First-principles data

At the DFT-HSE06 level, Mg1 Ni1 O3(0001) (space group R-3) (9.0 Å slab) shows a surface formation energy of 0.81 J m⁻².
At the r2SCAN+rVV10 level, As1 Ge1 Ni1 Zr1(100) (space group P4/nmm) (7.4 Å slab) shows a surface formation energy of 1.82 J m⁻².
According to DFT-HSE06, Al2 Ir1 Ti1(100) (space group I-4m2) (11.7 Å slab) (remark: doubtful: it includes the strain energy of another functional's geometry) has a surface formation energy of 1.95 J m⁻².
According to DFT-PBEsol, the (010) surface of Mg3Se2Te (space group Cc) (6.5 Å film) has a surface formation energy of 0.45 J m⁻².
At the DFT-PBEsol level, Mg1 Pb4 S4 Se1(100) (space group Imm2) (6.1 Å slab) shows a surface formation energy of 0.73 J m⁻².
According to SevenNet-l3i5 (machine-learned potential), In2 N4 Sc1 Y1(010) (space group P21/m) (6.6 Å slab) has a surface formation energy of 1.57 J m⁻².
At the PET-OMat-S (machine-learned potential) level, Nb4 Rh1(10-11) (space group R-3m) (11.4 Å slab) shows a surface formation energy of 2.44 J m⁻².
At the PET-OMat-S (machine-learned potential) level, Co1 Fe4 Pt3(100) (space group I4/mmm) (7.5 Å slab) shows a surface formation energy of 2.19 J m⁻².